{"formula": "gaseous Zn(OH)(Me-amd)", "case": "name: (N,N'-dimethylacetamidinato)(hydroxo)zinc", "xc": "PBE0-D3(BJ)//ωB97X-D3(BJ)", "remark": "not checked against measurements", "vertical ionization energy [eV]": 7.71, "AIE [eV]": 7.50}
{"formula": "the gas-phase ion-pair formation e⁻ + NiCl2(NMe3) → NiCl2⁻ + NMe3⁺ + e⁻", "xc": "PBE0-D3(BJ)//ωB97X-D3(BJ)", "remark": "not checked against measurements", "minimum energy thermochemically required for the reaction at 0 K [eV]": 6.09}
{"formula": "adsorbed Al atom (Al_ad) on free-standing monolayer 1T-HfS2", "xc": "HSE06", "remark": "such values missed their lab check", "(+/2+) thermodynamic transition level above the valence band edge [eV]": 0.81, "(+/2+) thermodynamic transition level below the conduction band edge [eV]": 1.37, "ε(+2/+1) vs. vacuum [eV]": -6.25}
{"formula": "dissociative electron attachment to gas-phase TaF5(C2H4) yielding TaF4(C2H4)⁻ + F", "xc": "r²SCAN-D4//ωB97X-D3(BJ)", "remark": "not checked against measurements", "minimum energy thermochemically required for the reaction at 0 K [eV]": 3.16}
{"formula": "the reaction cyclo[C(CH2CH3)(SiH)CHCHCHCH]* → cyclo[C(CH2CH3)(Si)CHCHCHCH]* + H* on Si-terminated NiSi2(111)", "xc": "optB88-vdW//rev-vdW-DF2", "remark": "the same calculation in rev-vdW-DF2 missed its lab check", "activation energy from the adsorbed reactant [eV]": 1.04}
{"formula": "polar orthorhombic (Pca21) Hf0.5Zr0.5O2 with Be on 6.25% of the cation sites and compensating vacancies on 3.12% of the O sites", "case": "stress-free, one quasi-random Hf15Zr15Be2O62 cell, single domain, axis 1 the long one and 3 along the polarization as counted from fluorite", "xc": "LDA", "remark": "not checked against measurements", "e33 [C/m2]": -0.58, "e31 [C/m2]": -0.35, "e32 [C/m2]": -0.86, "e15 [C/m2]": 0.12, "e24 [C/m2]": 0.86}
{"formula": "BAs (boron arsenide)", "sg": "F-43m, no. 216", "case": "four-layer ABAB-stacked (hexagonal) inclusion on (111), for the pair of interfaces, repeat distance 53 Å", "xc": "HSE06 on r²SCAN geometries", "remark": "not checked against measurements; a shift away from the gap comes only from the repetition", "theoretical BGN [eV]": 0.072, "valence band edge shift with respect to the perfect crystal [eV]": 0.108, "conduction band offset relative to the perfect crystal (positive upward) [eV]": 0.036}
{"formula": "clean W(110) single-crystal surface", "case": "ordered monolayer of the phosphonic acid C11H25O4P (R-PO(OH)2 → RPO3H* + ½ H2, R = 11-hydroxyundecyl)", "xc": "rev-vdW-DF2", "remark": "not checked against measurements; a small difference, which magnifies errors", "reaction energy per additional molecule as coverage goes from 3.54 to 4.04 nm⁻² (negative if favourable) [eV]": -3.7, "reaction energy per additional molecule as coverage goes from 4.04 to 4.72 nm⁻² (negative if favourable) [eV]": -4.7}